When the reaction Hf(N(CH3)2)CpN* + H* → HfCpN* + HN(CH3)2* on Hf/N-terminated HfN(100) is calculated with rev-vdW-DF2 (remark: this method missed its lab check; the saddle is only one stage's, and another may be higher; DFT didn't follow the whole path), the E_act vs. separately adsorbed reactants is 2.13 eV. We ran LAK on r²SCAN geometries on an O atom (bonded to 1 In, 1 Ga and 1 Zn; to 1 In, 2 Ga and 1 Zn without the defect; 2.73 Å from the defect) at an O vacancy holding two H (charge 0; as two H on metals; the missing O was bonded to 1 In, 1 Ga and 2 Zn; nearest metals Ga at 1.6 Å, Zn at 1.9 Å, In at 2.5 Å, Zn at 2.7 Å and Zn at 3.4 Å) in amorphous In-Ga-Zn oxide (In:Ga:Zn = 4:2:3) (remark: such values missed their lab check; a learned potential made the glass) and found that its ¹⁷O quadrupole coupling C_Q (eQV_zz/h) is 4.08 MHz.